Ta5V [Cmcm] / r2SCAN / ε_2^inter(3 eV): 20 / ε_2^inter(5 eV): 11
LaMg2Rh2 [I4/mmm] / r2SCAN / ε_2^inter(3 eV): 16 / ε_2^inter(5 eV): 4.3
Ta4W3Ir [Pmmm] / r2SCAN / ε_2^inter(0.5 eV): 69 / ε_2^inter(0.75 eV): 46 / ε_2^inter(1 eV): 43 / ε_2^inter(1.25 eV): 41 / ε_2^inter(1.5 eV): 36 / ε_2^inter(2 eV): 27
SrCaGa2Sn2 [P63/mmc] / r2SCAN / ε_2^inter(3 eV): 17 / ε_2^inter(5 eV): 5.9